Calculated properties

[PBEsol+DMFT] ordered Hf1.5Ti0.5Ir3 in No. 38: largest lasting moment of a d shell in the paramagnet = 0.061 μB, largest instantaneous moment of a d shell = 1.537 μB, mass enhancement of the quasiparticles = 1.015